TmHo in P4/mmm by r2SCAN meta-GGA => density 9.06 g/cm³, states at Fermi level 1.447 per eV per atom
calcite-type ScBO3 by r2SCAN meta-GGA => density 3.44 g/cm³, cohesive energy 7.02 eV/atom [expt.: density 3.45 g/cm³ (calcite type)]
InAuZn2Te4 in Pc by r2SCAN+rVV10 => density 6.53 g/cm³, energy above competing phases 42 meV/atom, cohesive energy 2.86 eV/atom
AgPd in P63/mmc by r2SCAN meta-GGA => density 11.14 g/cm³, energy above competing phases 7 meV/atom, cohesive energy 3.55 eV/atom, states at Fermi level 0.49 per eV per atom